Q: What does r²SCAN give for the recoil ejection of Br from the surface of (111)-oriented aluminum with 3.6 × 10¹⁴ bromine atoms/cm² added to its bare surface (outermost Br atom with 1 Br-Al bond to the surface, recoil along the outward surface normal, 0.83 nm² cell, 0 K)?
A: The length of its Br-Al bond to the surface (before the kick) is 2.35 Å, the Bader charge of the kicked Br (before the kick) is -0.77 e and the mean Bader charge of the Al bonded to it (before the kick) is 0.79 e.

Q: What does harmonic transition-state theory on r2SCAN+rVV10//rev-vdW-DF2 give for the reaction IrCp(CO)2* → Ir(CO)2* + (Cp)* on Ir(111) precovered with 1.2 (Cp) per nm² (simulation cell of 1.61 nm² in the surface plane) (remark: the same calculation in rev-vdW-DF2 missed its lab check on clean surfaces' barriers; an adsorbate's ring lies on the surface, and has nearly left its metal; may be too fast, as any rise to the separated fragments isn't counted)?
A: The log10 of the forward rate constant in s⁻¹ (200 °C) is 8.4, the log10 of the forward rate constant in s⁻¹ (300 °C) is 9.3 and the log10 of the forward rate constant in s⁻¹ (400 °C) is 10.0.

Q: What does r2SCAN molecular dynamics give for the recoil ejection of H from the surface of clean Si(100)-p(2×2) buckled-dimer surface after addition of 8.5 H atoms per nm² (T = 0 K, cell area A = 1.18 nm², E_recoil = 3.702 eV, outward and ⊥ surface, outermost H bound to 1 surface Si, single trajectory)?
A: The magnetic moment within the H's atomic spheres (at 2.13 fs) is 0.00 μB, the magnetic moment within the H's atomic spheres (at 4.93 fs) is 0.00 μB, the magnetic moment within the H's atomic spheres (at 9.1 fs) is 0.32 μB and the magnetic moment within the H's atomic spheres (at 15.04 fs) is 0.36 μB.

Task: estimate the PBEsol result for interstitial carbon in the asymmetric Σ17 (1 -5 5)/(-7 -1 1) boundary with 61.9° misorientation in fluorite-structured CoSi2 (site ranked 1 of 107 by stability with a machine-learned interatomic potential (1 = most stable), 0.99 solute atoms/nm²) (remark: not checked against measurements; may depend on the cell's size).
Answer: segregation energy from its most stable site in bulk CoSi2 (negative if bound) -0.56 eV

Q: What does binary-encounter-Bethe (BEB) theory on G0W0 levels//ωB97X-D3(BJ) give for gaseous ZnCl2(PMe3) (name: dichloro(trimethylphosphine)zinc) (remark: not checked against measurements)?
A: The total electron-impact ionization cross section at 10 eV is 0.0325 Å², the total electron-impact ionization cross section at 12 eV is 0.975 Å², the total electron-impact ionization cross section at 15 eV is 3.48 Å², the total electron-impact ionization cross section at 20 eV is 8.46 Å², the total electron-impact ionization cross section at 30 eV is 15.7 Å² and the total electron-impact ionization cross section at 50 eV is 21.4 Å².

Q: What does r²SCAN give for an O atom (bonded to 1 In, 1 Ga and 1 Zn; 3.04 Å from the defect) at an O vacancy holding one H (charge -1; as H on metal; the missing O was bonded to 2 In, 1 Ga and 1 Zn; nearest metals In at 1.7 Å, Ga at 2.0 Å, In at 2.4 Å, Zn at 2.7 Å and Zn at 3.4 Å) in amorphous InGaZnO4 of low density (4.75 g/cm³) (remark: such values missed their lab check; a learned potential made the glass; it may ionize in a larger cell; metals trap two of the electrons, and in HSE06 such forms are almost never as stable as charge +1)?
A: The quadrupole coupling C_Q of ¹⁷O is 5.78 MHz and the field-gradient asymmetry η is 0.22.

Q: What does LAK on r2SCAN geometries give for an In atom (bonded to 6 O; 3.73 Å from the defect) at an O vacancy holding two H (charge 0; as two H on metals; the missing O was bonded to 3 In; nearest metals In at 1.8 Å, In at 2.3 Å, In at 2.4 Å, In at 3.1 Å and In at 3.3 Å) in amorphous oxide of In and Zn in the atomic ratio 5:1 (remark: such values missed their lab check, which had only other elements; a learned potential made the glass)?
A: The quadrupole coupling C_Q of ¹¹⁵In is 131 MHz.

Q: What does LAK on r2SCAN geometries give for an O atom (bonded to 3 In and 1 Zn at 2.08 to 2.30 Å) in amorphous In-Ga-Zn oxide (In:Ga:Zn = 5:1:6) (defect-free, quenched sample 5) (remark: such values missed their lab check; a learned potential made the glass)?
A: The quadrupole coupling C_Q of ¹⁷O is 3.97 MHz.

Task: estimate the HSE06 result for a pair made of La at the Al position and La at the Al position in α-aluminum(III) oxide (charge -1, spin 1/2, about C1 symmetry, nucleus: Al with 6 O at 1.81 to 1.99 Å, 3.86 Å from the atom with the most spin) (remark: the isotropic part lacks core polarization).
Answer: isotropic ²⁷Al hyperfine coupling a 54.5 MHz and axial ²⁷Al hyperfine coupling b (A∥ = a + 2b) 1.59 MHz

Q: What does ωB97M-V/SMD//B3LYP-D4 give for the transition state in the aqueous oxidation of the Si-Si bond of SiH3-SiH3 (a cluster model of silicon) by Br2 (3 further explicit waters, etchant at 1 mol/L, one-step oxidation; at this point: Si-O forms, Si-Br forms, Si-Si breaks and Br-Br breaks)?
A: The Si-Si Wiberg bond order (bond to the leaving group) is 0.81, the intrinsic atomic orbital charge on the central Si is 0.59 e, the intrinsic atomic orbital charge on the leaving Si is 0.36 e and the Si-O Wiberg bond order (forming bond) is 0.24.

Q: What does DLPNO-CCSD(T)/CBS//B3LYP-D4 plus ωB97M-V/SMD solvation give for the wet-etch reaction in which aqueous OH⁻ breaks the Si-Si bond of silicon modeled as a SiH(SiH3)2-SiH3 cluster (associative pathway, 3 additional explicit waters, etchant concentration 1 mol/L) (remark: this method missed its lab check; the change with temperature is unreliable)?
A: The log10 of the Eyring rate per bond in s⁻¹ (80 °C, 1 mol/L of etchant) is 2.0.

Task: estimate the r2SCAN + Kubo-Greenwood on PBEsol geometries result for non-crystalline Ru50Zr50 (quenched from the melt, no thermal motion) (remark: this method missed its lab check on glasses; a learned potential made the glass).
Answer: residual resistivity 163 μΩ cm

Task: estimate the harmonic transition-state theory on RPBE//rev-vdW-DF2 result for the reaction Ti(CH3CH(CH3)O)2* → TiO(CH3CH(CH3)O)* + CH3CHCH3* on N/Ti-terminated TiN(100) (remark: the barrier may be too low, as DFT didn't follow the whole path).
Answer: log10 of the forward rate constant in s⁻¹ (200 °C) 0.9, log10 of the forward rate constant in s⁻¹ (300 °C) 3.1, log10 of the forward rate constant in s⁻¹ (400 °C) 4.7 and log10 of the backward rate constant in s⁻¹ (300 °C, per site at unit coverages) 0.1

Task: estimate the DD-PBE0 on HSE06 geometries result for a pair made of As at the N position and Cd at the Ga position in alpha-gallium mononitride (charge 0, spin 1/2, about Cs symmetry, nucleus: Cd with 3 N at 2.12 to 2.13 Å and 1 As at 2.47 Å, part of the defect, 2.47 Å from the atom with the most spin) (remark: the isotropic part lacks core polarization).
Answer: isotropic ¹¹¹Cd hyperfine coupling a 241 MHz and axial ¹¹¹Cd hyperfine coupling b (A∥ = a + 2b) -74.9 MHz

Q: What does transition-state theory on HSE06-D3(BJ)//r2SCAN+rVV10 give for the reaction N2H4(g) → NH2* + NH2* (dissociative adsorption; NH2 goes to the Al adatom and NH2 to the Al rest atom) at an adatom and the nearest rest atom (bare Al and bare Al) on AlN (0001) surface, 2×2, Al adatoms, otherwise adsorbate-free (1.00 nm² slab cell) (remark: r2SCAN+rVV10 missed its lab check on barriers; an electron probably moves on adsorption; the surface has already gained unpaired spins)?
A: The log10 of the rate constant of crossing the barrier in s⁻¹ (from the adsorbed state, 1100 °C) is 10.5, the log10 of the rate constant of crossing the barrier in s⁻¹ (from the adsorbed state, 1350 °C) is 11.0 and the log10 of the rate constant of crossing the barrier in s⁻¹ (from the adsorbed state, 1600 °C) is 11.3.

Task: estimate the LAK on r2SCAN geometries result for an In atom (bonded to 5 O; 2.28 Å from the defect) at an O vacancy (charge +2; the missing O was bonded to 4 In; nearest metals In at 2.3 Å, In at 2.5 Å, In at 2.7 Å, In at 2.8 Å and Zn at 3.1 Å) in amorphous oxide of In and Zn in the atomic ratio 1:1 (remark: such values missed their lab check, which had only other elements; a learned potential made the glass; includes a lasting rearrangement of the glass).
Answer: quadrupole coupling C_Q of ¹¹⁵In 174 MHz

Task: estimate the r²SCAN result for the Σ99 (771)[1-10] symmetric tilt grain boundary in rock-salt MgO (remark: a lower structure may exist; may depend on the cell's size).
Answer: shortest Mg-Mg distance 2.52 Å, shortest Mg-O distance 1.95 Å and shortest O-O distance 2.57 Å

Q: What does G0W0@ωB97X-D3(BJ)//ωB97X-D3(BJ) give for gaseous Si(NH2)(OMe)2 (name: amidodimethoxosilicon) (remark: not checked against measurements)?
A: The binding energy of occupied level 19 (counted from the highest, with levels of like energy grouped) is 30.9 eV and the binding energy of occupied level 20 (counted from the highest, with levels of like energy grouped) is 31.4 eV.

Task: estimate the rev-vdW-DF2 result for SiCl3 adsorbed on Si-terminated NiSi2(111) with 13.0 × 10¹⁴ atoms/cm² of predeposited Si (simulation cell of 1.15 nm² in the surface plane) (remark: the surface itself rearranges).
Answer: shortest bond from adsorbate Si to surface Si 2.33 Å and Cl-Si bond length within the adsorbate 2.06 Å

Task: estimate the r²SCAN result for a pair made of C at the O position and a vacancy on the O sublattice in monoclinic hafnium(IV) oxide in P2_1/c, #14 (4-fold Hf-coordinated O site (mean distance 2.20 Å) and 3-fold Hf-coordinated O site (mean distance 2.08 Å), total magnetic moment 0 μB for q = +2 and 1 μB for q = +1, metastable configuration for q = +1) (remark: it has rearranged away from the named sites; one charge is never the lowest (negative U); the host also self-traps holes; such energies were too low in their lab check).
Answer: vertical emission energy if radiative (hole capture at charge +1) 2.31 eV

Q: What does transition-state theory on HSE06-D3(BJ)//r2SCAN+rVV10 with a ωB97M-V cluster correction give for the etch step (*O)2SiF2 + SF4(g) → (*O)SiF3 + *OSF3 (SF4 breaking the Si-O back bond; once the site has reacted with 1 HF) on amorphous SiO2 surface with a coverage of 4.1 OH/nm² (site: Si, initial bonds: F 1.57 Å, F 1.58 Å, O 1.59 Å, O 1.61 Å, bond broken: 1.61 Å, cell area: 1.45 nm²) (remark: r2SCAN+rVV10 missed its lab check on barriers; a higher saddle may lie on the way; a lower path may exist; one patch of a glass that a learned potential made; one site of one small amorphous model; the surface is metastable, as it has a lower form)?
A: The log10 of the rate of crossing the barrier in s⁻¹ (from the gas at 1 Torr, per free site, 25 °C) is -3.5, the log10 of the rate of crossing the barrier in s⁻¹ (from the gas at 1 Torr, per free site, 250 °C) is -1.9, the log10 of the rate of crossing the barrier in s⁻¹ (from the gas at 1 Torr, per free site, 600 °C) is -0.8, the log10 of the rate constant of crossing the barrier in s⁻¹ (from the adsorbed state, 25 °C) is -1.3, the log10 of the rate constant of crossing the barrier in s⁻¹ (from the adsorbed state, 250 °C) is 4.0 and the log10 of the rate constant of crossing the barrier in s⁻¹ (from the adsorbed state, 600 °C) is 6.9.

Q: What does LDA give for a single layer of NbOI2-type TaOF2 (structural relaxation initialized in a polar state) (remark: not checked against measurements; rough, as the gap is nearly or fully closed; it has no polar well)?
A: The thickness between its outer atomic planes is 3.14 Å and the metal dimerization (long minus short metal-metal distance across the halogen bridges) is 0.485 Å.

Task: estimate the HSE06-D3(BJ)//r2SCAN+rVV10 result for the reaction Ti(CH3COO)2* + CH3COOH(g) → Ti(CH3COO)3* + H* (on O) at a top Ti atom (originally bonded to 5 O) on unmodified anatase TiO2(101) (lateral cell area of 1.55 nm²) (remark: not checked against measurements; a state may be metastable).
Answer: reaction energy of the ligand's uptake -0.94 eV

Task: estimate the r2SCAN with a full core hole result for an O atom (neighbours Ga at 1.85 Å (which has 4 O), Ga at 1.94 Å (5 O), Ga at 2.05 Å (5 O); 2.5 Å from the defect) at an O vacancy (charge +2; the missing O was bonded to 3 Ga; nearest metals Ga at 2.2 Å, Ga at 2.5 Å, Ga at 2.5 Å, Ga at 3.0 Å and Ga at 3.6 Å) in non-crystalline Ga2O3 (smeared by 1 eV, energy axis anchored to the peak position measured for ZnO) (remark: such values missed their lab check; a learned potential made the glass).
Answer: peak energy of the O K-edge absorption (5th of 5 peaks) 544.6 eV